Calculations on cubic CaZn (Pm-3m, no. 221) with HSE06 yield a bulk modulus B_0 of 32 GPa.

With SevenNet-0 (machine-learned potential), we obtain for hexagonal RbPbBi (P6₃mc, no. 186) a bulk modulus B_0 of 10 GPa.

With r2SCAN, we obtain for rhombohedral MgMn₄S₃Se₂ (R3m, no. 160) (lattice fixed to that of MgCd₄S₃Se₂) a bulk modulus B_0 of 39 GPa.

Calculations on trigonal AlInSi₂Te₆ (P312, no. 149) with PBEsol+D3 yield a bulk modulus B_0 of 35 GPa.